Simulation summary

Within r2SCANh, Cu₅AuGe₅BO₁₈ (space group P1) is found to have a theoretical band gap of 2.6 eV.
Within DFT (r2SCAN), Li3NbS4 (space group P-43m) is found to have a theoretical band gap of 3.1 eV.